Simulation summary

La2Ag4Ga3Al [P-4m2]; DFT (r2SCAN); plasma frequency: 4.88 eV; Fermi velocity v$_F$ (rms): 5.74 ×10⁵ m/s; product of resistivity and mean free path: 13.0 ×10⁻¹⁶ Ω m²; plasma frequency along the direction where it is lowest: 4.44 eV; maximum plasma frequency: 5.08 eV; best-axis ρλ: 11.6 ×10⁻¹⁶ Ω m²
InMgYLa [F$\bar{4}$3m]; DFT (r2SCAN); plasma frequency: 2.55 eV; Fermi velocity v$_F$ (rms): 3.13 ×10⁵ m/s; product of resistivity and mean free path: 25.4 ×10⁻¹⁶ Ω m²